Calculated properties

Crystal & Space group & Functional & Remark & Formation energy referenced to the Fm-3m phases of LaSb and LaAs [meV/atom] \\
\hline
La2SbAs & P4/mmm & SCAN & doubtful: it includes the strain energy of another functional's geometry & 46.69 \\